First-principles data

Li2BaGeSTeSe2 (space group Cm)
functional: TASK
electron effective mass: 0.45 electron masses

BaCF (space group C2/m)
functional: N12
electron effective mass: 0.95 electron masses

ThRhAs (space group F-43m), cell parameters taken from ThRhSb
functional: hybrid DFT (HSE06)
electron effective mass: 0.10 electron masses

hexagonal SrNiO3, +2.4% (11-20) biaxial strain
functional: DFT-PBEsol
remark: doubtful
electron effective mass: 1.29 electron masses

LuAgO2 (space group P63/mmc), +3.38% [0001]/[1-100] shear strain
functional: DFT (r2SCAN)
electron effective mass: 0.52 electron masses

C22H12N2O2S (space group P-1), at 2 GPa
functional: TM
remark: doubtful
electron effective mass: 4.20 electron masses

KNbO3 (space group P4mm), +1.8% shear strain between [110] and [001]
functional: hybrid DFT (HSE06)
remark: doubtful: the cells may differ in a second way, such as a distortion that only some of them made, so their differences needn't come from the stated change
electron effective mass: 0.52 electron masses

In2CN2O2 (space group P63/mmc)
functional: MS2
electron effective mass: 0.39 electron masses

Ca2MnO3 (space group Immm), uniaxial strain ∥ [010]: +3.6%, transverse dimensions constant
functional: DFT-PBEsol
electron effective mass: 1.32 electron masses

C4H11NO2S (space group Pmn21)
functional: HSE06+D3
electron effective mass: 1.02 electron masses

BaPb2Te3 (space group P-3m1)
functional: rMS-RPBEl
electron effective mass: 0.20 electron masses

Y3Sc3Al2N8 (space group R3m)
functional: HISS
electron effective mass: 0.36 electron masses

C20H10N4O2 (space group P-1), at 4 GPa
functional: r2SCAN+rVV10
electron effective mass: 1.24 electron masses

Cd3PbSe2Te2 (space group Fmm2)
functional: hybrid DFT (HSE06)
electron effective mass: 0.27 electron masses

BP (space group P63/mmc), +1.5% (0001) biaxial strain
functional: GFN1-xTB (tight binding)
remark: doubtful
electron effective mass: 0.28 electron masses
experimental value: unstrained BP (zincblende, F-43m): electron mass = 0.67 m_e (300 K)

monoclinic benzene (C6H6) (space group P21/c), +3% (001) biaxial strain
functional: HSE06+D3
electron effective mass: 1.39 electron masses

HSbSe2 (space group C2/m)
functional: DFT (LDA)
electron effective mass: 0.26 electron masses

C18H10Br2O2S2 (space group P21/c)
functional: r2SCAN+D3(BJ)-ATM
electron effective mass: 1.49 electron masses

8H-SiC (space group P63mc)
functional: mBJ
electron effective mass: 0.41 electron masses
experimental value: SiC (6H, P63mc): electron mass = 0.69 m_e

Cs3H2F (space group Cmcm)
functional: DFT (r2SCAN)
electron effective mass: 0.65 electron masses

C16F8I2 (space group P21/c), at 8 GPa
functional: r2SCAN+D3(BJ)
electron effective mass: 2.05 electron masses

Na2ScAsSe2S2 (space group P2/m), cell parameters taken from Na2ScSbSe2S2
functional: DFT (r2SCAN)
remark: doubtful
electron effective mass: 0.28 electron masses

Cs2PbF6 (space group Fm-3m), cell parameters taken from Cs2SnF6
functional: DFT (r2SCAN)
electron effective mass: 1.12 electron masses

SnC2N2Se2 (space group P-1)
functional: MS1
electron effective mass: 1.25 electron masses